CdGa4Sb4Se (space group R3m) | PET-MAD-S 1.6 (machine-learned potential) | C44 22.94 GPa | ν_H 0.272 | longitudinal acoustic velocity (polycrystalline average) 3.865 km s⁻¹ | aggregate shear-wave velocity V_S 2.165 km s⁻¹ | θ_D from elastic constants 233.7 K
Pb2CdNSb (space group P4/mmm) | PET-OMat-S (machine-learned potential) | C44 28.92 GPa | ν_H 0.291 | longitudinal acoustic velocity (polycrystalline average) 3.337 km s⁻¹ | aggregate shear-wave velocity V_S 1.811 km s⁻¹ | θ_D from elastic constants 206.8 K